Calculated properties

We ran transition-state theory on optB88-vdW//r2SCAN+rVV10 on the reaction Ru(tmm)(CO)3 → C7H5O3Ru* + H* (by C-H scission; Ru(tmm)(CO)3 = tricarbonyl(trimethylenemethane)ruthenium) at a full inhibitor layer of trimethoxy(propyl)silane (bound by Si(nPr)(OMe)3 → SiC6H15O3* + ½ H2; 1.8 per nm²) on bare Pt(111) (1.67 nm² cell, gas at 10 Pa) (remark: not checked against measurements; an unconfirmed saddle; with estimated vibrations) and found that its log10 of the rate constant from the adsorbed state in s⁻¹ at 250 °C is -3.2. We ran transition-state theory on optB88-vdW//r2SCAN+rVV10 on the reaction SiH3(nBu) → C4H11Si* + H* (by C-H scission; SiH3(nBu) = butylsilane) on bare (110) face of tungsten (in-plane cell area 1.13 nm², pressure of the gas 10 Pa) (remark: r2SCAN+rVV10 missed its lab check on sticking probabilities; a lower path may exist; with estimated vibrations) and found that its log10 of the rate constant from the adsorbed state in s⁻¹ at 250 °C is 4.9. When the reaction Ru(dmbd)(CO)3 → Ru(dmbd)(CO)2* + CO (Ru(dmbd)(CO)3 = tricarbonyl(2,3-dimethylbutadiene)ruthenium) at a full inhibitor layer of (dimethylamino)trimethylsilane (bound by SiMe3(NMe2) + H* → SiC3H9* + C2H7N; 2.8 per nm²), less one molecule per cell, on amorphous SiO2 with 4.1 OH per 100 Å² of surface (in-plane cell area 1.45 nm², pressure of the gas 10 Pa) is calculated with transition-state theory on optB88-vdW//r2SCAN+rVV10 (remark: not checked against measurements; from a constrained structure, not a true saddle; one patch of a glass that a learned potential made; the constraint may raise the top; the slab has a lower form; the true top may be higher; with estimated vibrations), the log10 of the rate constant from the adsorbed state in s⁻¹ at 250 °C is -16.4. We ran transition-state theory on rev-vdW-DF2//r2SCAN+rVV10 on the reaction MoO2Cl2 → MoOCl2* + O* at a full inhibitor layer of hexafluoroacetylacetone (enol) (bound by Hhfac → C5HO2F6* + ½ H2; 2.6 per nm²) on bare (110) face of molybdenum (in-plane cell area 1.54 nm², pressure of the gas 10 Pa) (remark: not checked against measurements; from a constrained structure, not a true saddle; other bonds change too; the inhibitors move aside, over an unknown barrier; the rate leaves out the wait in a deeper state, so may be far too fast; the top may be a constrained point on the way into the layer; with estimated vibrations) and found that its log10 of the rate constant from the adsorbed state in s⁻¹ at 400 °C is 2.6. When the reaction Ru(dmbd)(CO)2* + H2 → RuH(CO)2(dmbd·H)* (and then RuC8H12O2 leaves to the gas) on Ru(dmbd)(CO)2* on a-HfO2 (6.7 OH per nm²), formed via Ru(dmbd)(CO)3 → Ru(dmbd)(CO)2* + CO (in-plane cell area 1.19 nm², pressure of the gas 10 Pa) is calculated with transition-state theory on ωB97M-V//r2SCAN+rVV10 (remark: not checked against measurements; one patch of a glass that a learned potential made; the precursor's own reaction is doubtful; the saddle may be that of another motion), the log10 of the rate constant from the adsorbed state in s⁻¹ at 250 °C is 3.6. We ran transition-state theory on rev-vdW-DF2//r2SCAN+rVV10 on the reaction Mo(CO)6 → Mo(CO)5* + CO at a full inhibitor layer of hexanethiol (bound by HexSH + OH* → C6H13S* + H2O; 4.5 per nm²) on amorphous Al2O3 with 7.2 OH per nm² (1.11 nm² cell, gas at 10 Pa) (remark: not checked against measurements; from a constrained structure, not a true saddle; one patch of a glass that a learned potential made; the slab has a lower form; with estimated vibrations) and found that its log10 of the rate constant from the adsorbed state in s⁻¹ at 250 °C is -38.2. We ran transition-state theory on ωB97M-V//r2SCAN+rVV10 on the reaction EtOH → OEt* + H* (by O-H scission; EtOH = ethanol) on amorphous TiO2 with 4.1 OH per nm² (1.46 nm² cell, gas at 10 Pa) (remark: r2SCAN+rVV10 missed its lab check on sticking probabilities; one patch of a glass that a learned potential made; the saddle may be that of another motion; with estimated vibrations) and found that its log10 of the rate constant from the adsorbed state in s⁻¹ at 250 °C is 7.3. When the reaction SiMe2(tBu)(NMe2) → C8H20NSi* + H* (by C-H scission, with the H going to the surface's N; SiMe2(tBu)(NMe2) = (tert-butyl)(dimethylamino)dimethylsilane) on TiN(100) (clean surface) (in-plane cell area 1.16 nm², pressure of the gas 10 Pa) is calculated with transition-state theory on optB88-vdW//r2SCAN+rVV10 (remark: r2SCAN+rVV10 missed its lab check on sticking probabilities; with estimated vibrations), the log10 of the rate constant from the adsorbed state in s⁻¹ at 250 °C is 2.6. When the reaction aniline → C6H6N* + H* (by C-H scission) on bare Ir(111) (1.02 nm² cell, gas at 10 Pa) is calculated with transition-state theory on optB88-vdW//r2SCAN+rVV10 (remark: r2SCAN+rVV10 missed its lab check on sticking probabilities; with estimated vibrations), the log10 of the rate constant from the adsorbed state in s⁻¹ at 250 °C is 2.8. We ran transition-state theory on rev-vdW-DF2//r2SCAN+rVV10 on the reaction [C2H5O]* + Ru(chd)(CO)3 → [C2H5O]Ru(chd)(CO)2* + CO (Ru(chd)(CO)3 = tricarbonyl(1,3-cyclohexadiene)ruthenium) at a full inhibitor layer of ethanol (bound by EtOH → C2H5O* + ½ H2; 5.7 per nm²), less one molecule per cell, on bare Ru(0001) (1.57 nm² cell, gas at 10 Pa) (remark: not checked against measurements; from a constrained structure, not a true saddle; the top may be a constrained point on the way into the layer; with estimated vibrations) and found that its log10 of the rate constant from the adsorbed state in s⁻¹ at 250 °C is 0.3. When the reaction MeSO3H → CH3O3S* + H* (by C-H scission; MeSO3H = methanesulfonic acid) on bare (111) face of copper (in-plane cell area 0.88 nm², pressure of the gas 10 Pa) is calculated with transition-state theory on rev-vdW-DF2//r2SCAN+rVV10 (remark: this method missed its lab check on sticking probabilities; with estimated vibrations), the log10 of the rate constant from the adsorbed state in s⁻¹ at 250 °C is -0.5. When the reaction Ru(EtCp)2 → C14H17Ru* + H* (by C-H scission; Ru(EtCp)2 = bis(ethylcyclopentadienyl)ruthenium) on amorphous MoO3 with an OH density of 4.1 nm⁻², as a model of native Mo oxide (in-plane cell area 1.46 nm², pressure of the gas 10 Pa) is calculated with transition-state theory on HSE06-D3(BJ)//r2SCAN+rVV10 (remark: r2SCAN+rVV10 missed its lab check on sticking probabilities; a lower path may exist; an electron probably moves on adsorption; its electronic state is in doubt; one patch of a glass that a learned potential made; the adsorbed molecule is an ion; with estimated vibrations), the log10 of the rate constant from the adsorbed state in s⁻¹ at 250 °C is -3.2.